First-principles data

r2SCAN run on Pd8TaTi5 (Pmmm, orthorhombic) finished: volume = 16 Å³ per atom